An aluminum dopant on a hafnium site in HfO2 (Pca21, No. 29) (most stable geometry for each charge state) was studied in hybrid DFT (HSE06) (remark: it may have changed its form; not checked against measurements), where its ΔE_form (-2% biaxial strain, (001) plane, q = -1, EF at VBM) equals -206 meV.
Hf0.5Zr0.5O2:Mg,W (3.12 and 3.12 cat%, respectively) in the monoclinic P21/c phase (cell and ions relaxed to zero stress, single Hf15Zr15MgWO64 SQS cell) was studied in r²SCAN+rVV10 (remark: not checked against measurements), where its direction-averaged optical permittivity equals 4.78.
gaseous GaC2H9N2 in the saturated vapor over solid Ga2(C2H7N2)2H4 (C2H7N2 has SMILES CN(C)[NH-]) (molecular crystal, space group Cc, 2 formula units per primitive cell) was studied in r²SCAN-D4//rev-vdW-DF2 (remark: the same calculation in rev-vdW-DF2 missed its lab check on differences between like compounds; melting and decomposition are ignored; this method overstates metal-organics' vapor pressures, on average over tenfold), where its mole fraction in the saturated vapor at a total pressure of 1 Torr equals 4.2e-08.
Within r²SCAN+rVV10, S adsorbed on clean Mo(110), coverage 7.2 nm⁻² (lateral cell area of 0.84 nm²) is found to have a ⟨q_Bader⟩, added S, CN_Mo = 3 of -0.78 e and a mean S-Mo bond distance for added S coordinated to 3 Mo of 2.416 Å.
The reaction (O)2Hf(NEtMe)2* + H2O → (O)2Hf(NEtMe)(OH)* + HNEtMe (co-reactant's ligand exchange; following O-H* + Hf(NEtMe)4 → O-Hf(NEtMe)3* + HNEtMe and then O-H* + O-Hf(NEtMe)3* → (O)2Hf(NEtMe)2* + HNEtMe; the grafted Hf is bonded to two O of the surface) on a-SiO2 with 4.1 OH/nm² (1.45 nm² slab cell) was studied in rev-vdW-DF2//r²SCAN+rVV10 (remark: r2SCAN+rVV10 missed its lab check on barriers; one patch of a glass that a learned potential made; the reference surface relaxed to a lower form), where its ΔE‡ (from the adsorbed state) equals 0.18 eV, its saddle-point energy relative to the separated reactants equals -0.56 eV, its reverse barrier from the adsorbed products equals 0.70 eV and its overall energy barrier including desorption (largest rise from any state to a later one) equals 1.01 eV.
The reaction Ru(dmbd)(CO)3 → Ru(CO)3* + dmbd* (Ru(dmbd)(CO)3 = tricarbonyl(2,3-dimethylbutadiene)ruthenium) at a full inhibitor layer of butylphosphonic acid (bound by BuPO3H2 → PC4H10O3* + ½ H2; 5.4 per nm²), less one molecule per cell, on Cu (111), bare (lateral cell area: 1.48 nm²) was studied in r²SCAN+rVV10 (remark: not checked against measurements; a surface atom is drawn up, over an unknown barrier; from a constrained structure, not a true saddle; the inhibitors move aside, over an unknown barrier; the reference layer relaxed to a lower form), where its ETS − E(separated reactants) equals 3.49 eV and its barrier height measured from the adsorbed state equals 3.99 eV.
Within r²SCAN (VASP), Ti substituting for Si at the (0001) stacking fault, (4,1) in Zhdanov notation, in SiC (P63mc, No. 186) (polytype 4H, Zhdanov numbers along the outward normal of the Si face, net charge 0) (remark: not checked against measurements) is found to have a segregation energy at the site closest to the fault plane (relative to the bulk cubic site, negative if bound) of 0.092 eV and an E_seg at the lowest-energy site near the fault (referenced to the cubic site in the bulk, negative means bound) of 0.005 eV.
Within DFT (PBEsol), polar o-ZrO2 with 6.25% of the cations replaced by Y and 1.56% of the O sites left vacant as compensation ((111) thin film under +2% epitaxial strain, equal biaxial, one Zr30Y2O63 SQS supercell, single-domain, Cartesian 1 along the longest lattice vector of the polar cell, 3 along +P with fluorite as the zero of polarization) (remark: not checked against measurements) is found to have an elastic stiffness constant C44 of 69 GPa, an elastic stiffness constant C55 of 49 GPa and an elastic stiffness constant C66 of 84 GPa.
Within DFT (r2SCAN), an O atom (bonded to 2 In and 1 Zn; 3.30 Å from the defect) at an O vacancy (charge 0; the missing O was bonded to 3 In; nearest metals In at 1.7 Å, In at 2.0 Å, In at 2.6 Å, Zn at 3.3 Å and In at 3.6 Å) in amorphous oxide with a metal composition of In:Ga:Zn = 3:1:1 (remark: not checked against measurements; a learned potential made the glass; with the core hole its sign may differ) is found to have an initial-state ΔBE(O 1s) vs. the O mean in the defect-free film of -0.26 eV and a defect-induced initial-state shift in the O 1s binding energy of the same atom of 0.04 eV.
surface-bound Co(CH3CH(CH2)NC(CH3)NCH(CH3)CH3) on cobalt (0001) was studied in optB88-vdW//rev-vdW-DF2 (remark: the same calculation in rev-vdW-DF2 missed its lab check), where its E_f (vs. Co(s), CH4(g), NH3(g), H2(g)) equals 6.58 eV.
Within LAK on r²SCAN geometries, a Zn atom (neighbours O at 1.89, 1.95 and 1.97 Å; nearest metal Ga at 2.55 Å; 5.38 Å from the defect) at an O vacancy holding one H (charge 0; as H on metal; the missing O was bonded to 2 Ga and 1 Zn; nearest metals Zn at 1.6 Å, Ga at 1.8 Å, Zn at 3.0 Å, Ga at 3.0 Å and Zn at 3.4 Å) in amorphous Ga-Zn mixed oxide with a molar Ga-to-Zn ratio of 1:2 (remark: not checked against measurements; a learned potential made the glass; the isotropic part lacks core polarization; this form is never the stable one in HSE06) is found to have an A_iso(⁶⁷Zn) of 191 MHz, a smallest-magnitude principal component of the zinc-67 hyperfine interaction of 176 MHz, a ⁶⁷Zn HFC tensor principal value of intermediate magnitude of 179 MHz and a principal value of A(⁶⁷Zn) with the largest magnitude of 218 MHz.
Within r²SCAN+rVV10, a surface Ru atom (bonded to 9 Ru, and to Ni of the adsorbate; level with the adsorbate-free surface's top heavy atom) beside the adsorbed product of the step Ni(CO)4 → Ni(CO)3* + CO* on bare (0001)-oriented ruthenium surface (θ = 0.99 nm⁻²) (remark: the product may have lower forms) is found to have a minimum bond distance r_min(Ru–Ru) of 2.56 Å, an upper end of the Ru–Ru bond-length range of 2.82 Å and a bond length between surface Ru and adsorbate Ni of 2.41 Å.